Calculated properties

r2SCAN+rVV10 predicts that GaMe3 adsorbed on bare θ-TaN(0001), ending in Ta (1.12 intact molecules per nm²) (remark: the surface is metastable, as it has a lower form; at best metastable, as a reacted form is lower in r2SCAN+rVV10) has a closest bonding distance of adsorbate Ga to surface Ta of 2.74 angstrom, a closest bonding distance of adsorbate C to surface Ta of 2.38 angstrom, a closest bonding distance of adsorbate H to surface Ta of 2.08 angstrom, a largest Ga-C bond length change upon adsorption of 0.191 angstrom and a largest C-H bond length change upon adsorption of 0.072 angstrom.